| compound | symmetry | system | method | remark | result |
|---|---|---|---|---|---|
| NiMgLa2O6 | R-3 | missing oxygen atom, in the growth that favours it most | r²SCAN with HSE06 band edges | further charges may be stable | formation energy at the VBM for charge state +2 -1.63 eV; formation energy at the VBM for charge state +1 -0.59 eV; formation energy at the VBM for charge state 0 1.63 eV |
| HgCuAgSiS4 | I-4 | aluminum replacing silicon, in the growth that favours it most | r²SCAN with HSE06 band edges | - | formation energy at the VBM for charge state +1 1.38 eV; formation energy at the VBM for charge state 0 1.21 eV; formation energy at the VBM for charge state -1 1.30 eV |
| InCaF5 | C2/c | lanthanum replacing calcium, in the growth that favours it most | r²SCAN with HSE06 band edges | - | formation energy at the VBM for charge state +1 -4.87 eV; formation energy at the VBM for charge state 0 0.78 eV; formation energy at the VBM for charge state -1 7.39 eV |
| cinnabar-type HgSe | - | indium replacing mercury, in the growth that favours it most | r²SCAN+rVV10 with HSE06 band edges | further charges may be stable | formation energy at the VBM for charge state +1 -0.65 eV; formation energy at the VBM for charge state 0 0.76 eV |